Simulation summary

When rhombohedral Al₃Ga₂P₄As (R3m) is calculated with PET-MAD-S 1.6 (machine-learned potential), the volume is 20.9 Å³/atom.
We ran PET-OMat-S (machine-learned potential) on tetragonal ThSb₂ (P4/nmm) and found that its formation energy is -0.77 eV/atom.
We ran rev-vdW-DF2 on hexagonal SnCdS₂ (P6̄m2) and found that its formation energy is -0.37 eV/atom.
We ran PBE+D3(BJ) on WMo2ReS8 (Pmm2) and found that its lattice constant a is 3.137 Å, its lattice constant b is 12.07 Å, its lattice constant c is 5.457 Å, its density is 6.579 g/cm³, its mean distance to the nearest neighbour is 2.394 Å and its shortest distance from W to its first shell of neighbours is 2.400 Å.
We ran GGA-PBEsol on ScInO3 (R32) and found that its mean electron effective mass is 0.34 m_e.
We ran PET-OMat-S+D3(BJ) (machine-learned potential) on trigonal Ga₄Se₃S (P3m1) and found that its formation energy is -0.59 eV/atom.
We ran r²SCAN on trigonal WMoN₂ (P3m1) (under biaxial strain of -1% in the (101̄0) plane) and found that its density of states within about 0.2 eV of the Fermi level is 0.644 states/eV per atom and its mean Fermi velocity is 3.571 10⁵ m/s.
We ran optB88-vdW on tetragonal RbCdSb (P4/nmm) (under biaxial strain of +2.4% in the (001) plane) and found that its mean in-plane stress, positive in tension is 0.939 GPa.